Calculated properties

aqueous-phase Si–N bond cleavage by H2O in the silicon nitride model cluster SiF3-NHSiH3, in water alone, 1 additional explicit solvent water, associative mechanism by PBE0-D3(BJ)/SMD//B3LYP-D4 (remark: this method missed its lab check; the change with temperature is unreliable; ωB97M-V's Si-N barriers are far below those from measured etch rates) => log10 of the Eyring rate per bond in s⁻¹ (80 °C, in pure water) 3.2, log10 of the Eyring rate per bond in s⁻¹ (160 °C, in pure water) 3.4
aqueous oxidation of the Si-P bond of SiH2(OH)-PH2 (a cluster model of phosphorus-doped silicon) by H2O2 with NH3, stepwise oxidation mechanism, with 3 additional explicit waters, etchant as a preformed complex at 1 M by PBE0-D3(BJ)/SMD//B3LYP-D4 (remark: this method missed its lab check; the change with temperature is unreliable) => log10 of the Eyring rate per bond in s⁻¹ (80 °C, 1 mol/L of preassociated etchant) 3.6
Cl⁻-induced In–O bond scission in the In2O3 model cluster In(OH)2(H2O)-OIn(OH)2(H2O) in water, 3 added explicit waters, c(etchant) = 1 mol/L, via initial addition of the new group to the metal by r2SCAN-D4/SMD//B3LYP-D4 (remark: this method missed its lab check; the change with temperature is unreliable; the metal has fewer neighbors than in many solids, so may react far more easily than its film; the metal may hold too few waters; ωB97M-V's barriers on metals are below measured ones; forms with a further bridge, which can be much lower, were left out) => log10 of the Eyring rate per bond in s⁻¹ (80 °C, 1 mol/L of etchant) 7.1
oxidation of the Si–Si bond in the silicon cluster model Si(OH)3-SiH2F by HO2⁻ in aqueous solution, stepwise oxidation mechanism, 3 additional explicit waters, etchant concentration 1 mol/L by DLPNO-CCSD(T)/CBS//B3LYP-D4 plus ωB97M-V/SMD solvation (remark: this method missed its lab check; the change with temperature is unreliable) => log10 of the Eyring rate per bond in s⁻¹ (80 °C, 1 mol/L of etchant) 9.5